Formula  Symmetry  Method  Remark  Excess enthalpy over a mechanical mixture of Pm-3m SrTiO$_3$ and Pm-3m BaTiO$_3$ [meV/atom]
BaSrTi2O6  Fm-3m  DFT-r2SCAN  doubtful: the cell and its end members may not have kept one structure  9.147